Calculated properties

Formula; Symmetry; System; Theory; Remark; nH(295 K) from the magnitude of the mean Hall coefficient [×10²² cm⁻³]; μH(295 K) per nm of mean free path [cm²/(V s)]
SrPd₂Si₂; I4/mmm, #139; geometry optimized at the r²SCAN level; r²SCAN + SOC + Boltzmann transport with a constant mean free path; the same calculation in r2SCAN missed its lab check; 17.0; 0.331
SrAg₂Si₂; I4/mmm, #139; geometry optimized at the r²SCAN level; r²SCAN + Boltzmann transport with a constant mean free path; "this method missed its lab check; the bands' parts of the mean Hall coefficient nearly cancel, so unequal scattering could change even its sign"; 14.2; 0.285
Zr₃AlN; Cmcm, #63; r2SCAN-optimized geometry with lattice parameters a < c < b; LAK + Boltzmann transport with a constant mean free path; "the same calculation in r2SCAN missed its lab check; so anisotropic that a polycrystal's value can lie far from the mean"; 1.15; 3.39
BaAg₅; P6/mmm, #191; geometry optimized at the r²SCAN level; PBEsol + Boltzmann transport with a constant mean free path; "the same calculation in r2SCAN missed its lab check; so anisotropic that a polycrystal's value can lie far from the mean"; 2.07; 2.08